First-principles data

dried amorphous SiO2, with strained, exposed Si and 1.4 free OH per nm², Cl atom (in Cl5Si2; bonded to Si; one of 5 alike) of reacted Si2Cl6 (split into Cl5Si2 (on O) and Cl (on Si)), coverage 0.69 per nm² by PBEsol ΔSCF on r2SCAN+rVV10 geometries (remark: not checked against measurements; one small patch, and a learned potential made the glass; the surface is metastable, as it has a lower form; other products may be lower) => Cl 2p3/2 core-level shift with respect to Si-bound Cl in gaseous Si₂Cl₆ -0.60 eV
bare (0001) surface of α-Al₂O₃, Cl atom (bonded to Zr) of intact adsorbed ZrCl4, 0.73 nm⁻² coverage by HSE06 ΔSCF on r2SCAN+rVV10 geometries (remark: not checked against measurements) => Cl 2p3/2 core-level shift with respect to Zr-bound Cl in gaseous ZrCl₄ -2.72 eV
Mo(110), with half a layer of O in threefold hollows (2×1), Cl atom (in CH3AlCl; bonded to Al, and to Mo of the surface) of reacted AlMe2Cl (split into CH3AlCl (on Mo and O) and CH3 (on Mo)), coverage 0.89 per nm² by RPBE ΔSCF on r2SCAN+rVV10 geometries (remark: not checked against measurements; other products may be lower) => core-level Cl 2p3/2 binding-energy shift (relative to Cl bonded to Al in gaseous AlMe2Cl, after adding the adsorbate-free surface's work function) -1.06 eV
adsorbate-free Ru(0001), Cl atom (in C3H7Cl2Si; bonded to Si, and to Ru of the surface; one of 2 alike) of reacted Si(nPr)Cl3 (split into C3H7Cl2Si (on Ru) and Cl (on Ru)), 0.99 nm⁻² coverage by PBEsol ΔSCF on r2SCAN+rVV10 geometries (remark: not checked against measurements; other products may be lower) => core-level Cl 2p3/2 binding-energy shift (relative to Cl bonded to Si in gaseous Si(nPr)Cl3, after adding the adsorbate-free surface's work function) -1.82 eV
bare, unpassivated (110) RuAl, Cl atom (bonded to Si, and to Ru of the surface; one of 4 alike) of intact adsorbed Si2Cl6, 1.00 nm⁻² coverage by PBEsol ΔSCF on r2SCAN+rVV10 geometries (remark: not checked against measurements; at best metastable, as a reacted form is lower) => ΔBE(Cl 2p3/2) vs. Cl bonded to Si in Si₂Cl₆(g) (adsorbate-free surface work function Φ added) -1.14 eV
(1̄11)-oriented monoclinic HfO₂ after surface hydroxylation (2.3 × 10¹⁴ terminal and 2.3 × 10¹⁴ bridging OH groups/cm²), Cl atom (in ClMoO2; bonded to Mo) of the adsorbed product of the step O-H* + MoO2Cl2 → O-MoO2Cl* + HCl, 0.76 nm⁻² coverage by r2SCAN ΔSCF on r2SCAN+rVV10 geometries (remark: not checked against measurements; the product may have lower forms) => Cl 2p3/2 core-level shift with respect to Mo-bound Cl in gaseous MoO₂Cl₂ -2.14 eV, ΔBE_initial(Cl 2p3/2) vs. Cl bonded to Mo in MoO₂Cl₂(g) -0.87 eV, Cl 2p3/2 final-state shift (screening part only) vs. Mo-bonded Cl in MoO₂Cl₂(g) -1.27 eV
bare Cu(111), Cl atom (in ClSn; bonded to Sn, and to 2 Cu of the surface) of reacted SnCl4 (split into Cl2Sn (on Cu) and 2 × Cl (on Cu)), coverage 1.14 per nm² by r2SCAN ΔSCF on r2SCAN+rVV10 geometries (remark: not checked against measurements; other products may be lower) => ΔBE(Cl 2p3/2) vs. Cl bonded to Sn in SnCl₄(g) (adsorbate-free surface work function Φ added) -3.15 eV, Cl 2p3/2 initial-state shift vs. Sn-bound Cl in SnCl₄(g), adsorbate-free surface work function added -0.15 eV, Cl 2p3/2 BE shift due to final-state effects, referenced to Cl bound to Sn in SnCl₄ vapor (WF of the adsorbate-free surface added to the BE) -3.00 eV
adsorbate-free Ir(111), Cl atom (bonded to 3 Ir of the surface) of reacted SiCl4 (split into Cl3Si (on Ir) and Cl (on Ir)), 0.98 nm⁻² coverage by PBEsol ΔSCF on r2SCAN+rVV10 geometries (remark: not checked against measurements; other products may be lower) => ΔBE(Cl 2p3/2) vs. Cl bonded to Si in SiCl₄(g) (adsorbate-free surface work function Φ added) -2.16 eV
bare a-InGaZnO₄, Cl atom (bonded to Si; Cl-Si 2.08 Å) of intact adsorbed SiCl4, 0.86 nm⁻² coverage by HSE06 ΔSCF on r2SCAN+rVV10 geometries (remark: not checked against measurements; one small patch, and a learned potential made the glass; at best metastable, as a reacted form is lower) => Cl 2p3/2 core-level shift with respect to Si-bound Cl in gaseous SiCl₄ -1.97 eV
adsorbate-free (111) surface of CoSi₂ with Si/Co/Si as its top three atomic layers, Cl atom (bonded to In) of intact adsorbed InCl3, 0.91 nm⁻² coverage by PBEsol ΔSCF on r2SCAN+rVV10 geometries (remark: not checked against measurements; at best metastable, as a reacted form is lower; a charge-transfer final state, so the main line may lie higher) => ΔBE(Cl 2p3/2) vs. Cl bonded to In in InCl₃(g) (adsorbate-free surface work function Φ added) -2.49 eV
NiSi(010) (clean surface, Pnma indexing, b = shortest axis), Cl atom (bonded to Si of the surface) of reacted BCl3 (split into BCl2 (on Ni and Si) and Cl (on Si)), 0.89 nm⁻² coverage by RPBE ΔSCF on r2SCAN+rVV10 geometries (remark: not checked against measurements; the thin slab distorts; the surface is metastable, as it has a lower form; other products may be lower) => ΔBE(Cl 2p3/2) vs. Cl bonded to B in BCl₃(g) (adsorbate-free surface work function Φ added) -3.77 eV
bare GaAs(110), Cl atom (bonded to Ga of the surface) of reacted SiH2Cl2 (split into ClH2Si (on As) and Cl (on Ga)), coverage 0.74 per nm² by HSE06 ΔSCF on r2SCAN+rVV10 geometries (remark: not checked against measurements; other products may be lower) => Cl 2p3/2 core-level shift with respect to Si-bound Cl in gaseous SiH₂Cl₂ -3.60 eV
β-Si3N4(0001) with 6.0 NH2 and 6.0 NH per nm², Cl atom (in CH3AlCl; bonded to Al; accepting 3 H bonds from N) of the adsorbed product of the step N-H* + AlMe2Cl → N-AlMeCl* + CH4, coverage 0.67 per nm² by r2SCAN ΔSCF on r2SCAN+rVV10 geometries (remark: not checked against measurements; the product may have lower forms) => core-level Cl 2p3/2 binding-energy shift (relative to Cl bonded to Al in gaseous AlMe2Cl) -2.72 eV, initial-state part of the Cl 2p3/2 shift (relative to Cl bonded to Al in gaseous AlMe2Cl) -1.36 eV, final-state (screening) part of the Cl 2p3/2 shift (relative to Cl bonded to Al in gaseous AlMe2Cl) -1.36 eV
bare Si(100), with buckled dimers (p(2×2)), Cl atom (bonded to Si) of intact adsorbed SiMe2Cl2, coverage 0.85 per nm² by r2SCAN ΔSCF on r2SCAN+rVV10 geometries (remark: not checked against measurements; at best metastable, as a reacted form is lower) => core-level Cl 2p3/2 binding-energy shift (relative to Cl bonded to Si in gaseous SiMe2Cl2) -0.10 eV, initial-state part of the Cl 2p3/2 shift (relative to Cl bonded to Si in gaseous SiMe2Cl2) 1.15 eV, final-state (screening) part of the Cl 2p3/2 shift (relative to Cl bonded to Si in gaseous SiMe2Cl2) -1.25 eV
bare monoclinic ZrO2(-111), Cl atom (bonded to Hf, and to Zr of the surface; one of 2 alike) of intact adsorbed HfCl4, coverage 0.75 per nm² by PBEsol ΔSCF on r2SCAN+rVV10 geometries (remark: not checked against measurements; partly dissociated, with a bond stretched by over 18%) => Cl 2p3/2 core-level shift with respect to Hf-bound Cl in gaseous HfCl₄ -2.55 eV
clean C54-TiSi₂(001), Cl atom (in ClMoO2; bonded to Mo, and to Ti of the surface) of reacted MoO2Cl2 (split into ClMoO2 (on Si and Ti) and Cl (on Ti)), 0.64 nm⁻² coverage by RPBE ΔSCF on r2SCAN+rVV10 geometries (remark: not checked against measurements; the thin slab distorts; the surface is metastable, as it has a lower form; other products may be lower) => ΔBE(Cl 2p3/2) vs. Cl bonded to Mo in MoO₂Cl₂(g) (adsorbate-free surface work function Φ added) -3.61 eV